DFT results

At the RPBE on r2SCAN+rVV10 geometries level, the short-circuited Mo(110)/Pca2_1-HfO2(001)/Mo(110) heterostructure (8 cation planes thick, bcc Mo strained to fit the film, abrupt single-domain model, polarization counted from cubic fluorite, with 1/2 O added and 1/2 H added for each outermost cation at its top interface, polarized away from the top interface) (remark: not checked against measurements; includes any change in the interface's reconstruction) shows an energy change from the stoichiometric interface relative to O2 and H2 at 0 K, uncorrected of -3.68 eV per OH added.
At the DFT-PBEsol level, the band of the antisymmetric deformation of CH3 bonded to O (2 modes per cell) at the reacting site before the step OMe* → H2C=O* + H* (earlier: OMe is adsorbed alone) on clean Mo(110) (1.1 nm² cell) (remark: such values missed their lab check in r2SCAN+rVV10) shows an intensity-weighted average harmonic wavenumber of 1402 1/cm.
At the ωB97X-D3(BJ) level, the transition state of the gas-phase ligand exchange SiH(CH3)2(N(CH3)2) + Al(CH3)3 → Si(CH3)3(N(CH3)2) + AlH(CH3)2 (singlet path) shows a breaking silicon–hydrogen bond distance of 1.59 Å, a Mayer bond order of the breaking Si–H bond of 0.71, a breaking aluminum–carbon bond distance of 2.23 Å, a Mayer bond order of the breaking Al–C bond of 0.41, a Si···C separation in the nascent bond of 2.04 Å and a Mayer bond order between the bond-forming Si and C atoms of 0.84.
At the optB88-vdW//rev-vdW-DF2 level, the NH2 adsorbate on Ir(100) (remark: the same calculation in rev-vdW-DF2 missed its lab check) shows a formation energy relative to NH3(g) and H2(g) of -1.08 eV.
According to DFT-r2SCAN, V_O near the a-La2O3/a-SiO2 interface (0.5 Å into the amorphous La2O3 from interface 1) (remark: one site in one model; shallow levels aren't counted; a nearby site is lower; a lower state of another sort isn't counted; a lower structure may be missing) has a q(EF = E_VBM), a-La2O3 of 2 e and a defect charge state with the Fermi level at the conduction band edge of amorphous La2O3 of 0.00 e.
According to DFT-HSE06, a Ge dangling bond (backed by two Si and one Ge) with B in place of the Ge near the interface of SiO2 on relaxed Si0.25Ge0.75(001) (1.4 Å into the Si0.25Ge0.75 from interface 1) (remark: one site in one model; this method missed its lab check) has a Fermi level position above the Si0.25Ge0.75 VBM where the stable charge state changes between 0 and -1 of 0.69 eV.
At the HSE06 ΔSCF on r2SCAN+rVV10 geometries level, an O atom (in HO2; bonded to H and O) of reacted O2 (turned into HO2 (with H from the slab, on C)) on C-face 4H-SiC(000-1) with 1 ML of H in on-top sites (coverage 1.02 per nm²) (remark: other products may be lower; less sure, as electrons probably drifted into a level that the hole pulls down) shows a BE(O 1s) relative to E_vac of the surface prior to adsorption (single-line experimental calibration) of 536.27 eV.
At the harmonic transition-state theory on optB88-vdW//rev-vdW-DF2 level, the reaction MoH2Cp2* → MoH2(cyclo[CCHCHCHCH])(Cp)* + H* on Si-terminated tetragonal MoSi2(112) precovered with 7.3 H per nm² (1.65 nm² cell) (remark: the same calculation in rev-vdW-DF2 missed its lab check on clean surfaces' barriers; the surface itself rearranges; may be too fast, as any rise to the separated fragments isn't counted) shows a log10 k_fwd (s⁻¹) at 200 °C of -0.3, a log10 k_fwd (s⁻¹) at 300 °C of 1.8 and a log10 k_fwd (s⁻¹) at 400 °C of 3.3.